Computed values

gaseous ClO, name: chlorine monoxide by ωB97X-D3(BJ) → Hirshfeld charge on the O atom -0.14 e, Hirshfeld charge on the Cl atom 0.14 e, Hirshfeld spin population on the O atom 0.68, Hirshfeld spin population on the Cl atom 0.32
gaseous HNCO, name: isocyanic acid by ωB97X-D3(BJ) → Hirshfeld charge on the O atom -0.19 e, Hirshfeld charge on the C atom 0.27 e, Hirshfeld charge on the NH group -0.08 e